| formula | symmetry | case | functional | remark | theoretical E_gap [eV] | observed |
|---|---|---|---|---|---|---|
| LiRhF4 | Cmmm, orthorhombic | - | r²SCAN+D3(BJ) | - | 1.62 | - |
| ScInSe2 | P63/mmc, hexagonal | - | evGW@r²SCAN | - | 0.62 | - |
| RbLi2PBr6 | R-3, rhombohedral | - | optB88-vdW | - | 2.83 | - |
| CaGaInS4 | P4/nbm, tetragonal | - | M06-2X | - | 5.98 | - |
| NbTiSi4 | Amm2 | - | DFT (r2SCAN) | - | 0.00 | - |
| AsSI | P3m1, trigonal | using the SbSI cell parameters | HSE06+D3 | - | 1.86 | - |
| CsAlSi | P-6m2 | - | SOGGA11-X | - | 1.92 | - |
| ZnSe | Cmc21 | - | vdW-DF3-opt1 | - | 1.29 | ZnSe (F-43m): band gap 2.7 eV (bulk) |
| Sc3InN4 | Pmmm | +2.4% biaxial strain in the (010) plane, other dimensions held | HSE12 | - | 2.13 | - |
| CdHgZn2Te4 | I-4 | - | hybrid DFT (HSE06) | - | 1.33 | - |
| Zn6SSe2Te3 | P3m1, trigonal | - | PBE0 | - | 2.08 | - |
| AuRhCu2 | P4/mmm, tetragonal | - | hybrid DFT (HSE06) | doubtful: it relaxed to a cell whose proportions differ from the given one's by over 8% | 0.00 | - |